[r2SCAN] NaGd(SO4)2 (P21/m): 5d-projected electron count per Gd site in the occupied bands = 1.1, Gd 5d-band center vs. VBM (occupied states) = -4.06 eV, 4f-projected electron count per Gd site in the occupied bands = 7.1, Gd 4f-band center vs. VBM (occupied states) = -2.72 eV, 3p-projected electron count per S site in the occupied bands = 1.2, S 3p-band center vs. VBM (occupied states) = -6.24 eV